Computed values

Calculations on Fe1 Ni1 Pd1 Pt1 (Pmmm) with rSCAN yield a mean density of states in a window of roughly ±0.2 eV centred on E$_F$ of 0.571 states/eV per atom, an average Fermi velocity of 3.905 10⁵ m/s, a spin polarization P close to the Fermi level of -55.22 % and a maximum local spin moment of 3.601 μ_B.

Calculations on Cu3 Ni3 Sn2 (Amm2) (biaxially strained by +2.4% in the (001) plane) with DFT-PBE yield a mean density of states in a window of roughly ±0.2 eV centred on E$_F$ of 0.540 states/eV per atom.